DFT results

gaseous Ta(OEt)3⁻ (doublet, anion of: triethoxotantalum) was studied in ωB97X-D3(BJ) (remark: the ion is at best metastable), where its ZPE correction equals 5.687 eV.
the gas-phase dissociation PtMe⁺ → Pt + CH3⁺ was studied in ωB97M-V//ωB97X-D3(BJ) (remark: not checked against measurements; spin-contaminated; lacks the spin-orbit correction; a ground state's spin is unsure), where its dissociation energy D_0 equals 3.91 eV.
an isolated pair of neutral Na and Sc atoms (lowest electronic state found, relative to the separate atoms) was studied in scalar-relativistic CCSD(T) (remark: not checked against measurements), where its interatomic potential energy U(r) at r = 0.9 Å equals 87.16 eV, its interatomic potential energy U(r) at r = 1 Å equals 60.94 eV, its interatomic potential energy U(r) at r = 1.1 Å equals 42.06 eV, its interatomic potential energy U(r) at r = 1.2 Å equals 28.85 eV, its interatomic potential energy U(r) at r = 1.3 Å equals 19.95 eV and its interatomic potential energy U(r) at r = 1.4 Å equals 13.73 eV.
5-atom Mo nucleus on a Ta(110) substrate (lowest-energy structure found, unreacted with the surface) was studied in r2SCAN+rVV10 (remark: this method missed its lab check), where its binding energy per atom relative to isolated adatoms (positive = bound) equals 0.50 eV, its ΔE for detaching one adatom to infinite separation on the surface equals 0.53 eV, its formation energy per atom with respect to bulk metal equals 0.64 eV, its per-atom atomisation energy of the adsorbed cluster into gas-phase atoms, leaving the clean slab equals 5.35 eV and its binding energy relative to separate adsorbed clusters of 3 and 2 atoms (positive if bound) equals 0.92 eV.
A Zn atom (bonded to 5 O at 1.99 to 2.37 Å) in In-Ga-Zn oxide (amorphous, 4:2:3 metal atomic ratio) (pristine structure from quench run 2) was studied in r2SCAN (remark: such values missed their lab check; a learned potential made the glass), where its ⁶⁷Zn NMR quadrupolar coupling parameter C_Q equals -13.1 MHz and its asymmetry parameter of the nuclear quadrupole interaction equals 0.10.
Within r2SCAN, an H atom (neighbours Zn at 1.69 Å (which has 3 O), In at 1.98 Å (5 O); nearest O at 2.82 and 2.91 Å) at an O vacancy holding one H (charge +1; as H on metal; the missing O was bonded to 3 In and 1 Zn; nearest metals Zn at 1.9 Å, In at 2.2 Å, In at 2.6 Å, In at 2.7 Å and Zn at 2.7 Å) in amorphous In-Zn oxide (In:Zn = 1:1) (remark: such values missed their lab check, which had only other elements; a learned potential made the glass) is found to have a nuclear quadrupole coupling constant C_Q of ²H of 0.044 MHz and an asymmetry parameter of the nuclear quadrupole interaction of 0.58.
gaseous [Ti(OH)4]2 was studied in PBE0-D3(BJ), where its min. d(Ti-O) (central atom–ligand) equals 1.799 Å, its r_max(Ti–O), central atom to ligand equals 2.061 Å, its IAO partial charge of the central Ti atom equals 1.60 e, its atoms-in-molecules (AIM) charge of the central Ti atom equals 2.40 e and its distance between the two central atoms equals 3.289 Å.
Within HSE06 on r2SCAN geometries, Te on As's site at the As core of the 90° Shockley partial in GaAs [F4̄3m, no. 216] (Burgers vector 1/6⟨112⟩, line along ⟨110⟩, glide plane (111), core structure: glide set, with the double-period reconstruction, one defect per 16.0 Å of line) (remark: not checked against measurements; includes the potential of a charged line, which depends on the cell) is found to have a charge transition level ε(+1/-1) at the dislocation core, relative to the bulk VBM of 0.54 eV, a charge transition level ε(-1/-2) at the dislocation core, relative to the bulk VBM of 0.81 eV and a charge transition level ε(-2/-3) at the dislocation core, relative to the bulk VBM of 0.93 eV.